First-principles data

tetragonal YCuAu2 (I4/mmm, No. 139); rev-vdW-DF2; near-Fermi-level density of states (DOS, window half-width ≈ 0.2 eV) 0.487 states/eV per atom; ⟨vF⟩ 7.348 10⁵ m/s
cubic VRh (Pm-3m, No. 221), lattice parameters set to VCo values; DFT (LDA); near-Fermi-level density of states (DOS, window half-width ≈ 0.2 eV) 1.878 states/eV per atom; ⟨vF⟩ 3.109 10⁵ m/s; DOS spin polarization near EF 7.89 %; maximum local spin moment 0.594 Bohr magnetons
trigonal NbWSSe3 (P3m1, No. 156), under 2 GPa pressure; GFN1-xTB (tight binding); near-Fermi-level density of states (DOS, window half-width ≈ 0.2 eV) 0.786 states/eV per atom
tetragonal MgTi2Pd3 (P4/mmm, No. 123); DFT-HSE06; near-Fermi-level density of states (DOS, window half-width ≈ 0.2 eV) 0.733 states/eV per atom
tetragonal Co2ZrGe2 (I4/mmm, No. 139); DFT-HSE06; near-Fermi-level density of states (DOS, window half-width ≈ 0.2 eV) 0.328 states/eV per atom; polycrystalline shear modulus in the Voigt-Reuss-Hill approximation 102.9 GPa; Hill Young's modulus EH 259.9 GPa; C11 299.2 GPa; C12 124.9 GPa; C13 119.8 GPa
MgLaAg2Zn2 (P-3m1); HISS; near-Fermi-level density of states (DOS, window half-width ≈ 0.2 eV) 0.559 states/eV per atom
L12 MnNi3, -1% [001] uniaxial strain; r²SCAN+rVV10; near-Fermi-level density of states (DOS, window half-width ≈ 0.2 eV) 0.483 states/eV per atom; ⟨vF⟩ 4.670 10⁵ m/s; DOS spin polarization near EF -25.18 %; maximum local spin moment 3.594 Bohr magnetons; strain energy per atom 0.658 meV/atom; stress along the uniaxial loading direction (positive for tension) -1.666 GPa; vs experiment: unstrained MnNi3 (Pm-3m): ordered moment = 3.18 μB (powder, for Mn, ordered, W = 0.905, neutron diffraction)
hexagonal BaPtSb (P-6m2, No. 187); DFT-PBEsol; near-Fermi-level density of states (DOS, window half-width ≈ 0.2 eV) 0.697 states/eV per atom; ⟨vF⟩ 4.308 10⁵ m/s; Drude ħω_p (rms average over x, y and z) 4.210 eV; unscreened plasma energy in the basal plane 5.001 eV; ωp ∥ c 1.776 eV; (ρλ)_avg over directions 17.09 10⁻¹⁶ Ω m²
tetragonal LaPdZnGa2 (I-4m2, No. 119); DFT-PBEsol; near-Fermi-level density of states (DOS, window half-width ≈ 0.2 eV) 0.670 states/eV per atom; Drude ħω_p (rms average over x, y and z) 4.921 eV; unscreened plasma energy in the basal plane 4.727 eV; ωp ∥ c 5.289 eV; (ρλ)_avg over directions 12.00 10⁻¹⁶ Ω m²; resistivity–mean free path product in the basal plane 12.77 10⁻¹⁶ Ω m²
tetragonal Ir2InGa (P4/mmm, No. 123); vdW-DF-cx; near-Fermi-level density of states (DOS, window half-width ≈ 0.2 eV) 0.324 states/eV per atom; ⟨vF⟩ 7.660 10⁵ m/s
tetragonal AgAuSn (I4mm, No. 107); DFT-PBEsol (remark: doubtful: the k-mesh, or the interpolation on it, may be too coarse); near-Fermi-level density of states (DOS, window half-width ≈ 0.2 eV) 0.295 states/eV per atom; ⟨vF⟩ 9.914 10⁵ m/s
hexagonal MgZnSn (P6_3mc, No. 186); DFT (LDA); near-Fermi-level density of states (DOS, window half-width ≈ 0.2 eV) 0.258 states/eV per atom
tetragonal SrMoF6 (I4/m, No. 87), +2% [110] uniaxial strain; DFT-PBEsol; near-Fermi-level density of states (DOS, window half-width ≈ 0.2 eV) 0.966 states/eV per atom; DOS spin polarization near EF 100 %; maximum local spin moment 1.236 Bohr magnetons
La3SnO (Pm-3m), -1.6% biaxial strain in the (001) plane; DFT-HSE06; near-Fermi-level density of states (DOS, window half-width ≈ 0.2 eV) 0.753 states/eV per atom; strain energy per atom 5.807 meV/atom; direction-averaged in-plane stress σip (positive for tension) -2.384 GPa
Y2GaSb4 (P-4m2); optB88-vdW; near-Fermi-level density of states (DOS, window half-width ≈ 0.2 eV) 0.418 states/eV per atom
monoclinic CuAl3 (P2_1/m, No. 11), lattice parameters set to AgAl3 values; DFT-PBEsol; near-Fermi-level density of states (DOS, window half-width ≈ 0.2 eV) 0.360 states/eV per atom